Within MACE-MPA-0 (machine-learned potential), LiScPtSn [F-43m] ((001)-plane biaxial strain: +1%) is found to have a volume of 17 Å³ per atom. TlScCdF6 [P312] was studied in HSE06 (remark: doubtful: two programs disagree under PBEsol), where its lattice constant c equals 5.879 Å.